4H-carborundum, scandium atom occupying a silicon lattice site, substitutional site 2a, coordination number 4 with C ligands, mean bond length at the site 1.88 Å | r²SCAN with HSE06 band edges + a polaron self-interaction correction (remark: less sure for a partly filled d or f shell; the host's gap may be too narrow; this method missed its lab check) | (0/-) thermodynamic transition level above the valence band edge 0.60 eV | (0/-) thermodynamic transition level below the conduction band edge 2.54 eV; vs expt.: SiC (6H, P63mc): defect level above the valence band = 0.24 eV (for Sc, acceptor, thermal ionisation)
cubic yttrium sesquioxide, migration of the aluminum interstitial, path: the lowest for long-range travel, charge +3 | r²SCAN (remark: not checked against measurements) | minimum eigenvalue of ΔP_ij = P_ij(saddle) − ⟨P_ij(ground state)⟩, averaged over orientations, P being the elastic dipole tensor (positive for expansion) -12.4 eV | intermediate principal value of the saddle-point elastic dipole tensor relative to the orientation-averaged ground state (positive = expansive) -1.7 eV | ΔP_max, largest principal elastic dipole of the transition state after subtracting the orientation-averaged ground-state dipole (positive for dilatation of the crystal) 0.6 eV
methylated amorphous SiO2 (a model of SiOCH), with 2.8 Si-CH3 and 1.4 OH per nm², carrying the product of O-H* + WF6 → O-WF5* + HF, H2 adsorbed, 1.45 nm² cell | transition-state theory on r²SCAN+rVV10 (remark: not checked against measurements; one patch of a glass that a learned potential made; the slab may have a lower form) | lg(A/s⁻¹) for desorption of the undissociated molecule, T = 250 °C 12.4 | decadic logarithm of the molecular desorption rate constant in s⁻¹ at 150 °C 12.5 | decadic logarithm of the molecular desorption rate constant in s⁻¹ at 250 °C 12.5 | decadic logarithm of the molecular desorption rate constant in s⁻¹ at 350 °C 12.5 | decadic logarithm of the molecular desorption rate constant in s⁻¹ at 450 °C 12.4
amorphous In-Ga-Zn-O (In:Ga:Zn = 2:2:1), Ga atom (bonded to 4 O; 3.55 Å from the defect) at interstitial H (charge -1; as a hydroxyl; nearest metals Zn at 2.6 Å, In at 2.7 Å, In at 2.8 Å, In at 3.0 Å and Ga at 3.2 Å) | r²SCAN (remark: such values missed their lab check; a learned potential made the glass; metals trap two of the electrons, and in HSE06 such forms are almost never as stable as charge +1; includes a lasting rearrangement of the glass) | NQCC C_Q for Ga-71 17.6 MHz | EFG asymmetry parameter η 0.76
threefold-coordinated Ga with a dangling bond, bonded to two As and one O, near the interface of Al2O3 on the cation-terminated In0.5Ga0.5As(001) surface, 0.5 Å into the In0.5Ga0.5As from interface 2, the lower cation-terminated (001) face of In0.5Ga0.5As against Al2O3, total charge 0, reaction: Ga-H + H′2 → Ga-H′ + HH′ | r²SCAN+rVV10 + transition-state theory with a kT/h prefactor (remark: one path at one site in one model; not checked against measurements) | log10 of the ZPE-corrected reverse rate constant in s⁻¹ at 125 °C 4.5 | log10 of the ZPE-corrected reverse rate constant in s⁻¹ at 400 °C 8.2
Al/Rh-terminated RhAl(110) with one Rh atom 4.3 Å below the surface replaced by Ag | BEEF-vdW on rescaled rev-vdW-DF2 geometries (remark: the same calculation in rev-vdW-DF2 missed its lab check on pure metals) | ΔE_sub (Ag from Ag(s), Rh to Rh(s)) 2.65 eV
isolated Co⁰–Rb⁰ atom pair, lowest-energy state found, separate α and β spatial orbitals | scalar-relativistic r²SCAN | spin-squared expectation value ⟨S²⟩ at 0.25 Å 2.00 | spin-squared expectation value ⟨S²⟩ at 0.3 Å 2.01 | spin-squared expectation value ⟨S²⟩ at 0.35 Å 0.00 | spin-squared expectation value ⟨S²⟩ at 0.4 Å 6.01 | spin-squared expectation value ⟨S²⟩ at 0.45 Å 6.01 | spin-squared expectation value ⟨S²⟩ at 0.5 Å 2.01
Al(CH2CHCH2)(C2H5) adsorbate on the Al/Ni-terminated NiAl(110) facet | optB88-vdW//rev-vdW-DF2 (remark: the same calculation in rev-vdW-DF2 missed its lab check) | energy of formation from Al(s), CH4(g) and H2(g) 3.07 eV
wurtzite BeO (P63mc), As on O's site | DD-RSH-CAM | nearest-neighbour As–Be distance, charge state 0 2.00 angstrom | off-center distance of the As dopant, charge state 0 0.07 angstrom | nearest-neighbour As–Be distance, charge state -1 1.97 angstrom | off-center distance of the As dopant, charge state -1 0.01 angstrom
beta-trisilicon tetranitride, yttrium atom occupying a silicon lattice site, total magnetization (μB): 1 for q = -2, 0 for q = -3, metastable minimum for q = -2 | HISS + one-dimensional multiphonon theory with HSE06 coupling (remark: one charge is never the lowest (negative U); the repulsion is overstated; such values missed their lab check badly, and real capture can be far faster) | electron capture cross section by direct multiphonon emission at 300 K for the defect in charge state -2 6.6e-22 cm²
non-crystalline InGaZnO4, O atom (bonded to 1 In and 3 Zn; 3.37 Å from the defect) at an O vacancy (charge 0; the missing O was bonded to 1 In, 1 Ga and 2 Zn; nearest metals Ga at 1.5 Å, Zn at 1.7 Å, In at 2.3 Å, Zn at 2.6 Å and Zn at 3.3 Å) | LAK on r²SCAN geometries (remark: such values missed their lab check; a learned potential made the glass; the sign means little, as η is near 1) | C_Q(¹⁷O) -1.68 MHz
Ge (Fd-3m) doped with 0.781 at.% substitutional Sn (3.4×10²⁰ cm⁻³), periodic charge-neutral doping, pristine r2SCAN lattice constants, SOC not included, using the L-valley conduction band edge | r²SCAN (remark: not checked against measurements) | change in VBM energy due to doping, with the host atom cores as reference 0.011 eV | fraction of spectral weight preserved at the valence band edge 99 % | percentage contribution of tin to the valence band maximum (VBM) 1.3 % | ΔE_C on doping (host-core aligned) 0.008 eV | conduction-band-edge spectral weight after doping 99 % | tin character of the conduction band edge 0.5 %